Computed values

1. interstitial hydrogen in amorphous indium gallium zinc oxide (In:Ga:Zn = 3:1:1), averaged across samples: HSE06 (relaxed in HSE06) + transition-state theory with r2SCAN prefactors (remark: a learned potential made the glass; the activation energy is too high, to judge by measurements) base-10 logarithm of the defect diffusivity in cm²/s at 100 °C in the +1 charge state -18.5, base-10 logarithm of the defect diffusivity in cm²/s at 200 °C in the +1 charge state -14.8, base-10 logarithm of the defect diffusivity in cm²/s at 300 °C in the +1 charge state -12.4, base-10 logarithm of the defect diffusivity in cm²/s at 400 °C in the +1 charge state -10.8
2. vacant O site in amorphous Ga–Zn oxide (Ga:Zn = 1:2), N = 156 atoms, sample 2: HISS + transition-state theory with r2SCAN prefactors (remark: a learned potential made the glass; not checked against measurements; corrected for the glass's own relaxation) base-10 logarithm of the defect diffusivity in cm²/s at 100 °C, Fermi energy at the conduction band edge, with trapping at charge 0 -28.8, base-10 logarithm of the defect diffusivity in cm²/s at 200 °C, Fermi energy at the conduction band edge, with trapping at charge 0 -23.3, base-10 logarithm of the defect diffusivity in cm²/s at 300 °C, Fermi energy at the conduction band edge, with trapping at charge 0 -19.7, base-10 logarithm of the defect diffusivity in cm²/s at 400 °C, Fermi energy at the conduction band edge, with trapping at charge 0 -17.2
3. O-site vacancy in amorphous quaternary In–Ga–Zn–O, In:Ga:Zn = 4:2:3, N = 168 atoms, sample 4: DD-PBE0 + transition-state theory with r2SCAN prefactors (remark: a learned potential made the glass; not checked against measurements) base-10 logarithm of the defect diffusivity in cm²/s at 100 °C, Fermi energy at the conduction band edge, with trapping at charge 0 -18.9, base-10 logarithm of the defect diffusivity in cm²/s at 200 °C, Fermi energy at the conduction band edge, with trapping at charge 0 -15.3, base-10 logarithm of the defect diffusivity in cm²/s at 300 °C, Fermi energy at the conduction band edge, with trapping at charge 0 -13.0, base-10 logarithm of the defect diffusivity in cm²/s at 400 °C, Fermi energy at the conduction band edge, with trapping at charge 0 -11.3
4. vacant O site in amorphous In–Zn oxide (In:Zn = 2:1), averaged across samples: HSE06 + transition-state theory with r2SCAN prefactors (remark: a learned potential made the glass; not checked against measurements) base-10 logarithm of the defect diffusivity in cm²/s at 100 °C, Fermi energy at the conduction band edge, with trapping at charge 0 -16.0, base-10 logarithm of the defect diffusivity in cm²/s at 200 °C, Fermi energy at the conduction band edge, with trapping at charge 0 -12.8, base-10 logarithm of the defect diffusivity in cm²/s at 300 °C, Fermi energy at the conduction band edge, with trapping at charge 0 -10.7, base-10 logarithm of the defect diffusivity in cm²/s at 400 °C, Fermi energy at the conduction band edge, with trapping at charge 0 -9.2
5. vacant O site in amorphous In–Ga oxide (In:Ga = 1:1), N = 180 atoms, sample 6: r2SCAN + transition-state theory (remark: a learned potential made the glass; not checked against measurements) base-10 logarithm of the defect diffusivity in cm²/s at 100 °C, Fermi energy at the conduction band edge, with trapping at charge 0 -18.1, base-10 logarithm of the defect diffusivity in cm²/s at 200 °C, Fermi energy at the conduction band edge, with trapping at charge 0 -14.8, base-10 logarithm of the defect diffusivity in cm²/s at 300 °C, Fermi energy at the conduction band edge, with trapping at charge 0 -12.7, base-10 logarithm of the defect diffusivity in cm²/s at 400 °C, Fermi energy at the conduction band edge, with trapping at charge 0 -11.3
6. H_i defect in amorphous In-Ga oxide, cation ratio In:Ga = 2:1, averaged across samples: DD-PBE0 + transition-state theory with r2SCAN prefactors (remark: a learned potential made the glass; the activation energy is too high, to judge by measurements) base-10 logarithm of the defect diffusivity in cm²/s at 100 °C in the +1 charge state -19.0, base-10 logarithm of the defect diffusivity in cm²/s at 200 °C in the +1 charge state -15.3, base-10 logarithm of the defect diffusivity in cm²/s at 300 °C in the +1 charge state -12.8, base-10 logarithm of the defect diffusivity in cm²/s at 400 °C in the +1 charge state -11.1
7. H_i defect in amorphous Ga-Zn oxide, cation ratio Ga:Zn = 1:1, averaged across samples: DD-PBE0 + transition-state theory with r2SCAN prefactors (remark: a learned potential made the glass; the activation energy is too high, to judge by measurements) base-10 logarithm of the defect diffusivity in cm²/s at 100 °C in the +1 charge state -17.9, base-10 logarithm of the defect diffusivity in cm²/s at 200 °C in the +1 charge state -14.4, base-10 logarithm of the defect diffusivity in cm²/s at 300 °C in the +1 charge state -12.1, base-10 logarithm of the defect diffusivity in cm²/s at 400 °C in the +1 charge state -10.5
8. oxygen vacancy in amorphous InGaZnO4 (cooling rate 3 K/ps), N = 168 atoms, sample 2: r2SCAN + transition-state theory (remark: a learned potential made the glass; not checked against measurements; corrected for the glass's own relaxation) base-10 logarithm of the defect diffusivity in cm²/s at 100 °C, Fermi energy at the conduction band edge, with trapping at charge 0 -18.0, base-10 logarithm of the defect diffusivity in cm²/s at 200 °C, Fermi energy at the conduction band edge, with trapping at charge 0 -14.2, base-10 logarithm of the defect diffusivity in cm²/s at 300 °C, Fermi energy at the conduction band edge, with trapping at charge 0 -11.8, base-10 logarithm of the defect diffusivity in cm²/s at 400 °C, Fermi energy at the conduction band edge, with trapping at charge 0 -10.0
9. interstitial hydrogen in amorphous indium gallium zinc oxide (In:Ga:Zn = 2:1:3), N = 162 atoms, sample 6: r2SCAN + transition-state theory (remark: a learned potential made the glass; the activation energy is too high, to judge by measurements) base-10 logarithm of the defect diffusivity in cm²/s at 100 °C in the +1 charge state -19.2, base-10 logarithm of the defect diffusivity in cm²/s at 200 °C in the +1 charge state -15.4, base-10 logarithm of the defect diffusivity in cm²/s at 300 °C in the +1 charge state -13.0, base-10 logarithm of the defect diffusivity in cm²/s at 400 °C in the +1 charge state -11.3
10. O-site vacancy in amorphous quaternary In–Ga–Zn–O, In:Ga:Zn = 1:3:6, N = 154 atoms, sample 4: DD-PBE0 + transition-state theory with r2SCAN prefactors (remark: a learned potential made the glass; not checked against measurements; corrected for the glass's own relaxation) base-10 logarithm of the defect diffusivity in cm²/s at 100 °C in the +2 charge state -17.1, base-10 logarithm of the defect diffusivity in cm²/s at 200 °C in the +2 charge state -13.7, base-10 logarithm of the defect diffusivity in cm²/s at 300 °C in the +2 charge state -11.5, base-10 logarithm of the defect diffusivity in cm²/s at 400 °C in the +2 charge state -9.9
11. interstitial hydrogen in amorphous indium gallium zinc oxide (In:Ga:Zn = 4:1:1), N = 174 atoms, sample 5: HSE06 (relaxed in HSE06) + transition-state theory with r2SCAN prefactors (remark: a learned potential made the glass; the activation energy is too high, to judge by measurements) base-10 logarithm of the defect diffusivity in cm²/s at 100 °C in the +1 charge state -19.7, base-10 logarithm of the defect diffusivity in cm²/s at 200 °C in the +1 charge state -16.0, base-10 logarithm of the defect diffusivity in cm²/s at 300 °C in the +1 charge state -13.6, base-10 logarithm of the defect diffusivity in cm²/s at 400 °C in the +1 charge state -11.9
12. an O vacancy in amorphous In-Ga-Zn oxide (In:Ga:Zn = 1:4:1), 174-atom sample no. 6: HSE06 (relaxed in HSE06) + transition-state theory with r2SCAN prefactors (remark: a learned potential made the glass; not checked against measurements; the highest saddle's energy is only estimated) base-10 logarithm of the defect diffusivity in cm²/s at 100 °C, Fermi energy at the conduction band edge, with trapping at charge 0 -32.0, base-10 logarithm of the defect diffusivity in cm²/s at 200 °C, Fermi energy at the conduction band edge, with trapping at charge 0 -25.5, base-10 logarithm of the defect diffusivity in cm²/s at 300 °C, Fermi energy at the conduction band edge, with trapping at charge 0 -21.2, base-10 logarithm of the defect diffusivity in cm²/s at 400 °C, Fermi energy at the conduction band edge, with trapping at charge 0 -18.2
13. O-site vacancy in amorphous quaternary In–Ga–Zn–O, In:Ga:Zn = 1:1:2, N = 162 atoms, sample 5: HISS + transition-state theory with r2SCAN prefactors (remark: a learned potential made the glass; not checked against measurements) base-10 logarithm of the defect diffusivity in cm²/s at 100 °C, Fermi energy at the conduction band edge, with trapping at charge 0 -32.4, base-10 logarithm of the defect diffusivity in cm²/s at 200 °C, Fermi energy at the conduction band edge, with trapping at charge 0 -25.4, base-10 logarithm of the defect diffusivity in cm²/s at 300 °C, Fermi energy at the conduction band edge, with trapping at charge 0 -20.9, base-10 logarithm of the defect diffusivity in cm²/s at 400 °C, Fermi energy at the conduction band edge, with trapping at charge 0 -17.7
14. H_i defect in amorphous Ga-Zn oxide, cation ratio Ga:Zn = 2:1, N = 168 atoms, sample 2: HSE06 (relaxed in HSE06) + transition-state theory with r2SCAN prefactors (remark: a learned potential made the glass; the activation energy is too high, to judge by measurements) base-10 logarithm of the defect diffusivity in cm²/s at 100 °C in the +1 charge state -16.8, base-10 logarithm of the defect diffusivity in cm²/s at 200 °C in the +1 charge state -13.6, base-10 logarithm of the defect diffusivity in cm²/s at 300 °C in the +1 charge state -11.5, base-10 logarithm of the defect diffusivity in cm²/s at 400 °C in the +1 charge state -10.1
15. interstitial H in amorphous In-Zn oxide (In:Zn = 1:3), 153-atom sample no. 5: HSE06 (relaxed in HSE06) + transition-state theory with r2SCAN prefactors (remark: a learned potential made the glass; the activation energy is too high, to judge by measurements; the highest saddle's energy is only estimated) base-10 logarithm of the defect diffusivity in cm²/s at 100 °C in the +1 charge state -19.5, base-10 logarithm of the defect diffusivity in cm²/s at 200 °C in the +1 charge state -15.7, base-10 logarithm of the defect diffusivity in cm²/s at 300 °C in the +1 charge state -13.3, base-10 logarithm of the defect diffusivity in cm²/s at 400 °C in the +1 charge state -11.5
16. an O vacancy in amorphous In-Ga-Zn oxide (In:Ga:Zn = 3:2:1), 174-atom sample no. 6: HSE06 (relaxed in HSE06) + transition-state theory with r2SCAN prefactors (remark: a learned potential made the glass; not checked against measurements) base-10 logarithm of the defect diffusivity in cm²/s at 100 °C in the +2 charge state -19.2, base-10 logarithm of the defect diffusivity in cm²/s at 200 °C in the +2 charge state -15.0, base-10 logarithm of the defect diffusivity in cm²/s at 300 °C in the +2 charge state -12.2, base-10 logarithm of the defect diffusivity in cm²/s at 400 °C in the +2 charge state -10.3
17. vacant O site in amorphous In–Ga oxide (In:Ga = 1:5), N = 180 atoms, sample 3: r2SCAN + transition-state theory (remark: a learned potential made the glass; not checked against measurements; corrected for the glass's own relaxation) base-10 logarithm of the defect diffusivity in cm²/s at 100 °C in the +2 charge state -23.2, base-10 logarithm of the defect diffusivity in cm²/s at 200 °C in the +2 charge state -18.8, base-10 logarithm of the defect diffusivity in cm²/s at 300 °C in the +2 charge state -15.9, base-10 logarithm of the defect diffusivity in cm²/s at 400 °C in the +2 charge state -13.9
18. H_i defect in amorphous In-Ga oxide, cation ratio In:Ga = 3:1, N = 180 atoms, sample 6: HSE06 (relaxed in HSE06) + transition-state theory with r2SCAN prefactors (remark: a learned potential made the glass; the activation energy is too high, to judge by measurements) base-10 logarithm of the defect diffusivity in cm²/s at 100 °C in the +1 charge state -15.0, base-10 logarithm of the defect diffusivity in cm²/s at 200 °C in the +1 charge state -12.4, base-10 logarithm of the defect diffusivity in cm²/s at 300 °C in the +1 charge state -10.7, base-10 logarithm of the defect diffusivity in cm²/s at 400 °C in the +1 charge state -9.5
19. interstitial hydrogen in amorphous indium gallium zinc oxide (In:Ga:Zn = 2:2:1), N = 168 atoms, sample 4: DD-PBE0 + transition-state theory with r2SCAN prefactors (remark: a learned potential made the glass; the activation energy is too high, to judge by measurements) base-10 logarithm of the defect diffusivity in cm²/s at 100 °C in the +1 charge state -18.4, base-10 logarithm of the defect diffusivity in cm²/s at 200 °C in the +1 charge state -15.0, base-10 logarithm of the defect diffusivity in cm²/s at 300 °C in the +1 charge state -12.8, base-10 logarithm of the defect diffusivity in cm²/s at 400 °C in the +1 charge state -11.3
20. H_i defect in amorphous Ga-Zn oxide, cation ratio Ga:Zn = 5:1, N = 174 atoms, sample 4: DD-PBE0 + transition-state theory with r2SCAN prefactors (remark: a learned potential made the glass; the activation energy is too high, to judge by measurements) base-10 logarithm of the defect diffusivity in cm²/s at 100 °C in the +1 charge state -22.7, base-10 logarithm of the defect diffusivity in cm²/s at 200 °C in the +1 charge state -18.1, base-10 logarithm of the defect diffusivity in cm²/s at 300 °C in the +1 charge state -15.1, base-10 logarithm of the defect diffusivity in cm²/s at 400 °C in the +1 charge state -12.9
21. vacant O site in amorphous Ga–Zn oxide (Ga:Zn = 1:5), N = 150 atoms, sample 3: HISS + transition-state theory with r2SCAN prefactors (remark: a learned potential made the glass; not checked against measurements) base-10 logarithm of the defect diffusivity in cm²/s at 100 °C in the +2 charge state -24.7, base-10 logarithm of the defect diffusivity in cm²/s at 200 °C in the +2 charge state -19.8, base-10 logarithm of the defect diffusivity in cm²/s at 300 °C in the +2 charge state -16.7, base-10 logarithm of the defect diffusivity in cm²/s at 400 °C in the +2 charge state -14.5
22. interstitial H in amorphous In-Ga-Zn oxide (In:Ga:Zn = 1:3:2), 168-atom sample no. 7: DD-PBE0 + transition-state theory with r2SCAN prefactors (remark: a learned potential made the glass; the activation energy is too high, to judge by measurements) base-10 logarithm of the defect diffusivity in cm²/s at 100 °C, Fermi energy at the conduction band edge, with trapping at charge -1 -24.2, base-10 logarithm of the defect diffusivity in cm²/s at 200 °C, Fermi energy at the conduction band edge, with trapping at charge -1 -19.3, base-10 logarithm of the defect diffusivity in cm²/s at 300 °C, Fermi energy at the conduction band edge, with trapping at charge -1 -16.1, base-10 logarithm of the defect diffusivity in cm²/s at 400 °C, Fermi energy at the conduction band edge, with trapping at charge -1 -13.9
23. interstitial hydrogen in amorphous indium gallium zinc oxide (In:Ga:Zn = 2:1:2), N = 161 atoms, sample 4: HSE06 + transition-state theory with r2SCAN prefactors (remark: a learned potential made the glass; the activation energy is too high, to judge by measurements; corrected for the glass's own relaxation) base-10 logarithm of the defect diffusivity in cm²/s at 100 °C in the +1 charge state -17.6, base-10 logarithm of the defect diffusivity in cm²/s at 200 °C in the +1 charge state -14.2, base-10 logarithm of the defect diffusivity in cm²/s at 300 °C in the +1 charge state -12.0, base-10 logarithm of the defect diffusivity in cm²/s at 400 °C in the +1 charge state -10.5
24. H_i defect in amorphous In-Zn oxide, cation ratio In:Zn = 1:2, N = 156 atoms, sample 5: r2SCAN + transition-state theory (remark: a learned potential made the glass; the activation energy is too high, to judge by measurements) base-10 logarithm of the defect diffusivity in cm²/s at 100 °C in the +1 charge state -18.1, base-10 logarithm of the defect diffusivity in cm²/s at 200 °C in the +1 charge state -14.4, base-10 logarithm of the defect diffusivity in cm²/s at 300 °C in the +1 charge state -11.9, base-10 logarithm of the defect diffusivity in cm²/s at 400 °C in the +1 charge state -10.2